Computed values

r2SCAN run on an O vacancy with added 2 H near the interface of monoclinic HfO2(001) on amorphous SiO2, 1.5 Å into the monoclinic HfO2 from interface 1 (remark: one site in one model; a metastable level in HSE06; the same calculation in HSE06 missed its lab check) finished: transition level above valence band of monoclinic HfO2 (+2/+1) = 3.89 eV, transition level above valence band of monoclinic HfO2 (+1/0) = 1.97 eV